Calculations on orthorhombic Pb$_{6}$WO$_{12}$B$_{2}$ (Cmcm, orthorhombic) with r2SCAN+rVV10 yield a theoretical least direct gap with spin-orbit coupling of 2.49 eV.